Cd2Zn2S3Se (space group P3m1)
functional: RPBE
formation energy: -0.68 eV atom⁻¹

fluorite-type Al2Cu (space group Fm-3m)
functional: PET-MAD-S 1.6 (machine-learned potential)
formation energy: -0.20 eV atom⁻¹
experiment: Al2Cu (I4/mcm): formation enthalpy = -9.75 kcal/mol (298 K)

tetragonal CdS₂Sn (space group P4/mmm, no. 123)
functional: PBEsol
formation energy: -0.48 eV atom⁻¹

MnFeCo6 (space group P4/mmm)
functional: PET-OMat-S (machine-learned potential)
formation energy: 0.04 eV atom⁻¹

PbCdSe2 (space group Cm)
functional: SevenNet-0 (machine-learned potential)
remark: doubtful: it includes the strain energy of another functional's geometry
formation energy: -0.42 eV atom⁻¹

trigonal C₂SiTa (space group P3m1, no. 156)
functional: PBEsol
formation energy: 0.06 eV atom⁻¹

orthorhombic FeNi₂Pt (space group Pmmm, no. 47)
functional: r2SCAN+rVV10
formation energy: -0.14 eV atom⁻¹

tetragonal C₄FeZr (space group I4/mmm, no. 139)
functional: PBE
formation energy: 0.72 eV atom⁻¹

trigonal Se₂Te₂VW (space group P3m1, no. 156)
functional: PBE+D3(BJ)
formation energy: -0.40 eV atom⁻¹

tetragonal As₂KMn₂ (space group I4/mmm, no. 139)
functional: PBEsol
remark: not the ground state; doubtful: it includes the strain energy of another functional's geometry
formation energy: -0.30 eV atom⁻¹

Sn2TiTaO6 (space group P4/mmm)
functional: MACE-MPA-0 (machine-learned potential)
formation energy: -2.26 eV atom⁻¹

trigonal N₄Ru₃Ta (space group P-3m1, no. 164)
functional: RPBE
remark: doubtful: it includes the strain energy of another functional's geometry
formation energy: 0.50 eV atom⁻¹

tetragonal spinel lithium zinc niobate
functional: LAK
remark: doubtful: it includes the strain energy of another functional's geometry
formation energy: -2.44 eV atom⁻¹

rhombohedral CCrMoN (space group R3m, no. 160)
functional: revPBE
remark: doubtful: it includes the strain energy of another functional's geometry
formation energy: -0.14 eV atom⁻¹

orthorhombic CSiSnV (space group Pmm2, no. 25)
functional: LDA
remark: not the ground state; doubtful: it includes the strain energy of another functional's geometry
formation energy: 0.69 eV atom⁻¹

rhombohedral Al₃AsIn₂P₄ (space group R3m, no. 160)
functional: r2SCAN
formation energy: -0.56 eV atom⁻¹

tetragonal As₂Ga₃P (space group I-4m2, no. 119)
functional: PBE
formation energy: -0.37 eV atom⁻¹

orthorhombic InN₃ScY (space group Cmmm, no. 65)
functional: PBE
formation energy: -1.05 eV atom⁻¹

cubic Cd₂O₆SiTi (space group Fm-3m, no. 225)
functional: LDA
remark: doubtful: it includes the strain energy of another functional's geometry
formation energy: -2.38 eV atom⁻¹

orthorhombic CrMnTe₂ (space group Pmma, no. 51), starting from the Pmma phase
functional: PBEsol
formation energy: 0.02 eV atom⁻¹

monoclinic Ge₂PbSi (space group Pm, no. 6), ordering with P1 symmetry, 67% of pairs unlike
functional: PET-OMat-S (machine-learned potential)
formation energy: 0.22 eV atom⁻¹

TiNbN2 (space group I41/amd)
functional: PBEsol
remark: doubtful: it includes the strain energy of another functional's geometry
formation energy: -1.78 eV atom⁻¹

tetragonal GeO₁₀Zr₄ (space group I4/mmm, no. 139)
functional: PBE
remark: doubtful: it includes the strain energy of another functional's geometry
formation energy: -2.86 eV atom⁻¹

Hf6AlSiC4 (space group P-6m2)
functional: PBE
formation energy: -0.88 eV atom⁻¹